First-principles data

cadmium fluoride CdF$_2$, nanosheet, +2% biaxial strain in its plane
functional: GGA-PBE
remark: doubtful
directional harmonic mean hole mass ⟨1/m$_h$*⟩⁻¹: 2.979 m_e

zinc-blende Si$_{0.5}$Ge$_{0.5}$, +1% uniaxial strain along [111]
functional: GGA-PBEsol
directional harmonic mean hole mass ⟨1/m$_h$*⟩⁻¹: 0.143 m_e
energy difference ΔE with respect to the unstrained lattice: 1.070 meV per atom
uniaxial stress (tension positive): 1.592 GPa

gallium aluminum nitride Ga$_6$AlN$_7$ (space group C2/m)
functional: GGA-PBE
remark: doubtful
directional harmonic mean hole mass ⟨1/m$_h$*⟩⁻¹: 0.734 m_e

In$_3$BP$_2$As$_2$ (space group Pmm2)
functional: r²SCAN
directional harmonic mean hole mass ⟨1/m$_h$*⟩⁻¹: 0.084 m_e

lead bismuth hafnium oxide PbBi$_2$HfO$_6$ (space group R3)
functional: PW91
directional harmonic mean hole mass ⟨1/m$_h$*⟩⁻¹: 0.872 m_e

smithsonite (ZnCO$_3$) (space group R$\bar{3}$c), +2.25% biaxial strain in the (0001) plane, other dimensions held
functional: GGA-PBEsol
directional harmonic mean hole mass ⟨1/m$_h$*⟩⁻¹: 1.701 m_e
energy difference ΔE with respect to the unstrained lattice: 9.650 meV per atom
average of the two in-plane principal stresses (tension taken as positive): 7.513 GPa

ScInNP (space group P3m1)
functional: DFT-LDA
directional harmonic mean hole mass ⟨1/m$_h$*⟩⁻¹: 0.319 m_e
isotropic shear modulus μ (Hill approximation): 31.49 GPa
aggregate Young's modulus Y (VRH): 85.37 GPa
stiffness matrix element C11: 161.2 GPa
stiffness matrix element C12: 84.24 GPa

calcium titanium oxide CaTiO$_3$ (space group P4mm), on the lattice of PbTiO3
functional: GGA-PBEsol
remark: doubtful
directional harmonic mean hole mass ⟨1/m$_h$*⟩⁻¹: 1.471 m_e

ScCuS2 (space group P3m1)
functional: PBE+U
directional harmonic mean hole mass ⟨1/m$_h$*⟩⁻¹: 0.507 m_e

WMoSe4 (space group P-6m2)
functional: GFN1-xTB (tight binding)
remark: doubtful: it relaxed to a cell whose proportions differ from the given one's by over 8%
directional harmonic mean hole mass ⟨1/m$_h$*⟩⁻¹: 0.674 m_e

ScAlO3 (space group R-3c), at 10 GPa
functional: GGA-PBEsol
directional harmonic mean hole mass ⟨1/m$_h$*⟩⁻¹: 0.914 m_e

GeSi3O8 (space group Pmmm), +2.4% biaxial strain in the (001) plane, other dimensions held
functional: GGA-PBEsol
directional harmonic mean hole mass ⟨1/m$_h$*⟩⁻¹: 1.276 m_e
energy difference ΔE with respect to the unstrained lattice: 21.98 meV per atom
average of the two in-plane principal stresses (tension taken as positive): 17.41 GPa